{"compound": "monoclinic Ag3PO4", "space_group": "Cm, No. 8", "method": "DFT-LDA", "mass density [g/cm3]": 6.67, "total density of states (TDOS) at EF [per eV per atom]": 0.02, "experiment": "Ag3PO4 (cubic, P-43n): density = 6.37 g/cm³ (298 K)"}
{"compound": "NaAlI4", "space_group": "P-42c", "method": "DFT (PBE)", "mass density [g/cm3]": 2.91, "energy relative to competing phases [meV atom⁻¹]": 15, "cohesive energy Ec [eV per atom]": 2.53}
{"compound": "orthorhombic Ta3Fe2OsSb3", "space_group": "Imm2, No. 44", "method": "DFT (PBE)", "mass density [g/cm3]": 12.07, "energy relative to competing phases [meV atom⁻¹]": 19, "cohesive energy Ec [eV per atom]": 5.88}
{"compound": "cubic BaCoO3", "method": "r2SCAN meta-GGA", "mass density [g/cm3]": 6.74, "energy relative to competing phases [meV atom⁻¹]": 194, "cohesive energy Ec [eV per atom]": 4.92, "total density of states (TDOS) at EF [per eV per atom]": 0.50, "experiment": "BaCoO3 (BaNiO3 type, P63/mmc): density = 6.1 g/cm³"}
{"compound": "trigonal Li2VO2F", "space_group": "P-3m1, No. 164", "method": "r2SCAN+U", "mass density [g/cm3]": 3.70, "energy relative to competing phases [meV atom⁻¹]": 4}
{"compound": "monoclinic BaBe(PO4)F", "space_group": "Cc, No. 9", "method": "r2SCAN meta-GGA", "mass density [g/cm3]": 4.34, "energy relative to competing phases [meV atom⁻¹]": -19, "cohesive energy Ec [eV per atom]": 5.85, "experiment": "BaBe(PO4)F (babefphite): density = 4.31 g/cm³"}
{"compound": "monoclinic ordered Rb0.2K0.8Cl", "space_group": "C2/m, No. 12", "method": "r2SCAN+rVV10", "mass density [g/cm3]": 2.23, "energy relative to competing phases [meV atom⁻¹]": 4, "cohesive energy Ec [eV per atom]": 3.39}
{"compound": "monoclinic ordered AgFeSe0.5S1.5", "space_group": "P2_1, No. 4", "method": "r2SCAN meta-GGA", "mass density [g/cm3]": 4.83, "energy relative to competing phases [meV atom⁻¹]": 2, "cohesive energy Ec [eV per atom]": 3.72}
{"compound": "monoclinic IrP2", "space_group": "P2_1/c, No. 14", "method": "r2SCAN meta-GGA", "mass density [g/cm3]": 9.22, "energy relative to competing phases [meV atom⁻¹]": -137, "cohesive energy Ec [eV per atom]": 5.46, "experiment": "density = 9.32 g/cm³ (300 K)"}
{"compound": "trigonal Rb2PtC2", "space_group": "P-3m1, No. 164", "method": "r2SCAN+rVV10", "mass density [g/cm3]": 5.05, "cohesive energy Ec [eV per atom]": 4.77}
{"compound": "tetragonal LiV2F6", "space_group": "P4_2/mnm, No. 136", "method": "r2SCAN+U", "mass density [g/cm3]": 3.66, "energy relative to competing phases [meV atom⁻¹]": -15, "total density of states (TDOS) at EF [per eV per atom]": 0.25}
{"compound": "orthorhombic TlCdZrF7", "space_group": "Cmcm, No. 63", "method": "r2SCAN meta-GGA", "mass density [g/cm3]": 5.58, "energy relative to competing phases [meV atom⁻¹]": 2, "cohesive energy Ec [eV per atom]": 4.69}
{"compound": "tetragonal Sr2HgSnTe4", "space_group": "P4/mmm, No. 123", "method": "HSE06 hybrid DFT", "mass density [g/cm3]": 6.10, "energy relative to competing phases [meV atom⁻¹]": 123}
{"compound": "SnS", "space_group": "Cmc21", "method": "r2SCAN+rVV10", "mass density [g/cm3]": 5.07, "energy relative to competing phases [meV atom⁻¹]": 7, "cohesive energy Ec [eV per atom]": 3.79, "experiment": "SnS (Pnma): cohesive energy = 682 kJ/mol (heats of formation); SnS (herzenbergite, Pnma): density = 5.16 g/cm³ (measured specific gravity)"}
{"compound": "tetragonal Ca2La2O3Te2", "space_group": "I4/mmm, No. 139", "method": "r2SCAN meta-GGA", "mass density [g/cm3]": 5.42, "energy relative to competing phases [meV atom⁻¹]": 153, "cohesive energy Ec [eV per atom]": 5.61}
{"compound": "cotunnite-type UO2", "method": "r2SCAN+U", "mass density [g/cm3]": 11.74, "energy relative to competing phases [meV atom⁻¹]": 113, "experiment": "UO2 (face-centred cubic, Fm-3m): density = 10.96 g/cm³"}